* Sn1 Ti3 (space group Pm-3m): GGA-PBE (remark: doubtful) ⟨vF⟩ 1.838 10⁵ m/s